Computed values

With DFT-PBE, we obtain for perovskite-type Mn4C (-2% biaxial strain in the (111) plane) (remark: doubtful) a volume of 10.5 Å³ per atom.